First-principles data

ZnGeSb (space group P-3m1); r2SCAN+SOC; calculated VBM–CBM gap 0.0 eV
YScO4 (space group Cm); M06-SX; calculated VBM–CBM gap 5.9 eV
Ga2Se2Te (space group I41md), +1.5% biaxial strain in the (100) plane; r2SCAN+D3(BJ); calculated VBM–CBM gap 2.1 eV
B7NP6 (space group I-4m2), -1.2% [001] uniaxial strain; DFT (r2SCAN); calculated VBM–CBM gap 0.7 eV
HfNbV2C4 (space group Pmm2), at the lattice parameters of HfNbTi2C4; SOGGA11; calculated VBM–CBM gap 0.0 eV
Ag2Na3H5 (space group C2/m); GW (G0W0 from r2SCAN); calculated VBM–CBM gap 2.6 eV
Rb2Au6Se3S (space group Cm); hybrid DFT (HSE06); calculated VBM–CBM gap 2.0 eV
PbTe2 (space group Pnnm); DFT (LDA); calculated VBM–CBM gap 0.2 eV
ordered W0.5Mo0.5Rh (space group Pmmm); hybrid DFT (HSE06); calculated VBM–CBM gap 0.0 eV
Nb6Cu3Ag (space group Amm2), biaxially strained by -2.25% in the (010) plane, cell otherwise fixed; hybrid DFT (HSE06); calculated VBM–CBM gap 0.0 eV
Mn2CoAl (space group F-43m), under +3% shear between [110] and [001]; DFT (PBEsol) (remark: doubtful); calculated VBM–CBM gap 0.0 eV
ordered ZnS0.5Se0.5 (space group I-42d); DFT (r2SCAN); calculated VBM–CBM gap 2.2 eV
Zr2InAl (space group P4/mmm), +1% biaxial strain in the (100) plane, other dimensions held; DFT (r2SCAN); calculated VBM–CBM gap 0.0 eV
W2SnP (space group P4mm); hybrid DFT (HSE06); calculated VBM–CBM gap 0.0 eV
In4N2PAs (space group I-42m); TASK; calculated VBM–CBM gap 0.0 eV
KAgZn3O4 (space group Cm), +2.4% isotropic strain within the (010) plane; hybrid DFT (HSE06); calculated VBM–CBM gap 1.6 eV